First-principles data

With r²SCAN+rVV10, we obtain for rutile-type IrO2 (100)/tetragonal AlInP2 (112) [zincblende (110)] (remark: this method failed a lab check: work of separation) a separation work of 2.68 J/m^2. With r²SCAN+rVV10, we obtain for Cmcm ZrSi2(021) on P6/mmm LaCu2(0001), fit 2 a separation work of 3.01 J/m^2, a minimum interfacial distance of 2.23 Å and a contact potential difference V_CPD of 0.584 eV. Calculations on body-centered cubic Na (110)/cubic AcH2 (111) with r²SCAN+rVV10 yield a separation work of 0.568 J/m^2, a minimum interfacial distance of 2.45 Å and a contact potential difference V_CPD of 0.577 eV. With r²SCAN with HSE06 band edges, we obtain for ZrSi2 on AlSb(001) (remark: this method failed a lab check: a barrier's change between two contacts on one III–V crystal; this method failed a lab check: a barrier's change between two nitrides or other such compounds on Si or Ge) a barrier height ΦBn of 0.674 eV and a barrier height ΦBp of 0.897 eV. Calculations on the WSTe/PtS2 vdW heterojunction with r²SCAN+rVV10 with HSE06 band edges (remark: unreliable, as it has next to no gap; this method failed a lab check: barrier for holes) yield an Ev(PtS2) - Ev(WSTe) of -2.12 eV. With DFT-r2SCAN, we obtain for Y5Pu3Se8 (R-3m) (remark: the crystal is unstable) an energy liberated by reaction with solid Al of 0.55 eV per Al atom. With DFT-r2SCAN, we obtain for Zr in Al at 800 K a volume change per solute atom of 9.44 Å3. Calculations on trigonal Rb2PtC2 (10-10)/hexagonal ZnO (11-20) with r²SCAN+rVV10 with HSE06 band edges yield an Ev(Rb2PtC2) - Ev(ZnO) of 2.03 eV and an Ec(Rb2PtC2) - Ec(ZnO) of 1.00 eV. Calculations on tetragonal YB4 (100)/α-W (110), lattice match 2 with r²SCAN+rVV10 yield a separation work of 3.13 J/m^2, a minimum interfacial distance of 2.32 Å and a contact potential difference V_CPD of -1.21 eV. With DFT-r2SCAN, we obtain for Hf5Sn4 (P63/mcm, no. 193) a bulk elastic modulus of 119 GPa. With r²SCAN+rVV10, we obtain for ilmenite-type CaSnO3 (0001)/cubic Li2Te (111) a separation work of 1.06 J/m^2, a minimum interfacial distance of 1.98 Å and an interface dipole potential step ΔV of -2.98 eV. With DFT-HSE06, we obtain for SrAs2O6 (P-31m) a computed lowest direct bandgap of 5.87 eV and a computed band gap with SOC of 5.60 eV. Calculations on Fm-3m Cu(111) on P63/mmc SrCuAs(0001) with r²SCAN+rVV10 with HSE06 band edges (remark: this method failed a lab check: a barrier's change between two metals on one substrate) yield a barrier height ΦBn of 0.760 eV and a barrier height ΦBp of -0.235 eV. Calculations on Sn-terminated 211 MAX-structured Zr2SnC (0001) with a TiN (001) overlayer with r²SCAN+rVV10 yield an ideal work of separation (W_sep) of 1.87 J/m^2, an adhesion work (no more than twice the surface energy of the metal) of 1.87 J/m^2, an angle of contact of 87.3 ° and an interface spacing of 2.92 Å. With r²SCAN+rVV10, we obtain for R-3m LiPb(11-20) on R3m MoS2(0001) a minimum interfacial distance of 2.56 Å and an interface dipole potential step ΔV of -0.909 eV. With r²SCAN+rVV10, we obtain for P63/mmc Nb2AlC(0001) on Fm-3m Ca(111) a separation work of 2.43 J/m^2, a minimum interfacial distance of 3.07 Å and a contact potential difference V_CPD of 1.84 eV.